Calculated properties

Ba2P2S6(010) surface (P21/c), top layer a half-occupied layer of S, then a half-occupied layer of S and P, from the bulk band edges / DFT-HSE06 / IP: 6.85 eV
Sr3AuSn3 (C2/m), (20-1) surface, ending in Sr over Sr2Sn / DFT-r2SCAN / isotropic surface stress f (tensile positive): 0.7 N/m
intermetallic YZnSn(10-10) surface (P63/mmc), top layer 0.5 Y (out of 2 Y), then Zn (out of ZnSn), Sn (out of ZnSn), 1.5 Y (out of 2 Y) and ZnSn / DFT-r2SCAN / workfunction: 3.21 eV
GaSnICl4 (C2/m) / r2SCAN+rVV10 / volume per atom: 33.9 Å3/atom
titanium niobium carbide Ti5NbC6 (C2/m), neutral titanium vacancy defect (Vac_Ti), 2a position, fractional coordinates 0, 0, 0, titanium-rich environment / DFT-r2SCAN / formation energy E_f: 6.97 eV
mercury zinc sulfide Hg2ZnS3 (Cmc21), sulfur self-interstitial (S_i) / r2SCAN with HSE06 band edges / N_unpaired (q = +2): 0.00 / N_unpaired (q = +1): 1 / N_unpaired (q = 0): 0.00
potassium aluminum phosphide K3AlP2 (P-1), phosphorus vacancy defect (Vac_P), on the 2i (0.41, 0.41, 0.96) site / r2SCAN+rVV10 with HSE06 band edges (remark: further charges may be stable) / N_unpaired (q = +3): 0.00 / N_unpaired (q = +2): 1 / N_unpaired (q = +1): 0.00
monoclinic ZrO2 (P21/c), fluorine on the oxygen site paired with fluorine on the oxygen site (F_O–F_O) / PBE0 (remark: at or just beyond a band edge in HSE06) / (0/−) thermodynamic transition level above the valence band edge: 5.62 eV / (0/−) thermodynamic transition level below the conduction band edge: 0.35 eV
α-Al2O3 / DFT-r2SCAN / ΔEf: -3.31 eV per atom [observed: formation enthalpy -1675.7 kJ/mol (rhombohedral, 298 K)]
intermetallic BaZnBi2(103) surface (I4/mmm), top layer a half-occupied layer of Bi, then Ba / r2SCAN+rVV10 / workfunction: 3.21 eV
calcium nitride Ca3N2 (R-3c), (10-11)-oriented surface, top layer Ca, then N, Ca and N / DFT-r2SCAN / Ca surface-atom displacement along the outward normal, referenced to the slab center: -0.90 angstrom
LiNb0.5Ta0.5O3 (R3c), disordered solid solution / DFT-r2SCAN / average first-neighbour Nb–O interatomic distance: 2.00 angstrom / average first-neighbour Ta–O interatomic distance: 2.00 angstrom
diamond (C), lithium on a lattice site (Li_C) / DFT-HSE06 / (0/−) thermodynamic transition level above the valence band edge: 2.36 eV / (0/−) thermodynamic transition level below the conduction band edge: 2.94 eV / (−/2−) thermodynamic transition level above the valence band edge: 3.37 eV / (−/2−) thermodynamic transition level below the conduction band edge: 1.94 eV / (2−/3−) thermodynamic transition level above the valence band edge: 4.41 eV / (2−/3−) thermodynamic transition level below the conduction band edge: 0.89 eV
4H-SiC, cobalt hopping between interstitial positions, charge state +1, unpaired electrons: 2 / CCSD(T) embedded in RPA+ (remark: this method missed its lab check) / Em in the (0 0 1) plane: 2.15 eV
NaAu2 (Fd-3m), (100) surface, ending in 2 Au over Na / DFT-r2SCAN / workfunction: 4.34 eV
Ca2MnAlO5 (Ima2), (110) surface, ending in half a plane of Mn over CaO / DFT-r2SCAN / surface energy averaged over both terminations: 1.31 J/m² / average isotropic surface stress (positive = tensile): 0.9 N/m